the gas-phase protolysis W(CH3)6 + HI → W(CH3)5I + CH4; ωB97X-D3(BJ); reacting W-C bond length in reactant 1: 2.13 Å; Mayer bond index for the W-C bond that reacts in the first reactant: 1.09; first reactant's Hirshfeld charge on tungsten: 0.64 e; separation between the H and I atoms of the second reactant's reacting bond: 1.61 Å; MBO(H–I) for the reacting bond in the second reactant: 0.99